Within r2SCAN meta-GGA, brittle cleavage parallel to the (111) crystallographic plane of cubic Rh (rhodium metal) in Fm-3m, cubic (cut across the 2.19 Å interlayer gap) is found to have a broken-bond density of 48.0 per nm² and a longitudinal elastic constant normal to the plane of 545 GPa.

Within r2SCAN meta-GGA, cleavage on the (10-10) plane of AlN in P63mc (wurtzite structure, cut between atomic planes 1.79 Å apart, with Al and N outermost on both sides) is found to have a broken-bond density of 12.9 per nm² and a longitudinal elastic constant normal to the plane of 412 GPa.